At the HISS level, the (10-11) facet of BaCa2Mg2Sn2 [R-3m, #166] (13.0 Å film) shows a workfunction of 3.51 eV.
According to GGA-PBEsol, a film with its surfaces parallel to the (11-20) planes of Ge4C (about 7 Å thick ({110} on the underlying cubic axes), with Si for the outermost Ge) has a workfunction of 4.79 eV.
According to HSE, the (110) facet of Ti4MnRh3 [P4/mmm, #123] (6.3 Å film) has a workfunction of 4.35 eV.
According to vdW-DF-cx, the (10-11) facet of Pd2AuSn4 [R-3m, #166] (11.2 Å film) (remark: doubtful) has a workfunction of 4.41 eV.
According to r²SCAN-L, the (010) facet of SnHgS2 [P-1, #2] (10.4 Å film) has a workfunction of 5.13 eV.
At the TASK level, a film with its surfaces parallel to the (001) planes of BaNiGe (about 8 Å thick (on the ordered crystal's own axes), with Sn for the outermost Ge) shows a workfunction of 3.99 eV.
At the GGA-PBEsol level, the (100) facet of silver(II) sulfate (AgSO4) [I-4, #82] (8.8 Å film) shows a workfunction of 7.15 eV.
According to r²SCAN, the (101) facet of ZrW4Mo5 [P4/mmm, #123] (9.3 Å film) has a workfunction of 3.95 eV.